First-principles data

With r²SCAN+rVV10, we obtain for chromium(II,III) fluoride (C2/c) a calculated density of 3.81 g/cm³, a formation energy with respect to competing phases of 38 meV/atom and a cohesive energy (E_coh) of 4.65 eV/atom.

Calculations on Na3PbCr3O8 (R-3m) with r²SCAN+U yield a calculated density of 5.31 g/cm³ and a formation energy with respect to competing phases of 117 meV/atom.

With r²SCAN+rVV10, we obtain for Cs2O (Fd-3m) a calculated density of 4.87 g/cm³, a formation energy with respect to competing phases of -150 meV/atom and a cohesive energy (E_coh) of 2.66 eV/atom. In experiments on Cs2O (R-3m), the cohesive energy is 723 kJ/mol (atomization energy of the solid, per formula unit). In experiments on Cs2O (hexagonal, R-3m), the density is 4.65 g/cm³ (298 K).

With r²SCAN+rVV10, we obtain for RbTl2Br3 (P-3m1) a calculated density of 6.41 g/cm³, a formation energy with respect to competing phases of 1 meV/atom and a cohesive energy (E_coh) of 2.96 eV/atom.